tetragonal Ca2AgAl7 [P4mm, tetragonal] by r2SCAN meta-GGA => reflectance (450 nm) 64 %, reflectance (550 nm) 61 %, reflectance (633 nm) 61 %, reflectance (650 nm) 61 %
hexagonal Ce2Zn6Ge3 [P-62m, hexagonal] by r2SCAN meta-GGA => reflectance (450 nm) 58 %, reflectance (550 nm) 59 %, reflectance (633 nm) 58 %, reflectance (650 nm) 57 %
Rh3Pb2Se2 [R-3m] by r2SCAN meta-GGA => reflectance (450 nm) 47 %, reflectance (550 nm) 44 %, reflectance (633 nm) 46 %, reflectance (650 nm) 46 %
hexagonal Mg5Al [P-62m, hexagonal] by r2SCAN meta-GGA => reflectance (450 nm) 90 %, reflectance (550 nm) 89 %, reflectance (633 nm) 89 %, reflectance (650 nm) 89 %